Calculated properties

## YAl3N4 (Cm), Si on N's site, an ordered alloy, on the 2a site with 4 Al neighbours at a mean 2.02 Å
G0W0 from r2SCAN + r2SCAN relaxation energies results
remark: a lower state may be missing; the host's gap may be too narrow; not converged with the cell's size; not checked against measurements
trap level Et − Ev (0/1-): 2.13 eV

## Te-site Cl in free-standing GaTe single layer
HSE06 hybrid DFT results
remark: such sites, shapes and spins missed their lab check
net spin polarization N_↑ − N_↓ in the +1 charge state: 0.0 μB
nearest-neighbor Cl–Ga distance in charge state +1: 2.62 Å
Bader charge on Cl (q = +1): -0.68 e
net spin polarization N_↑ − N_↓ in the 0 charge state: 1 μB
nearest-neighbor Cl–Ga distance in charge state 0: 2.43 Å
Bader charge on Cl (q = 0): -0.66 e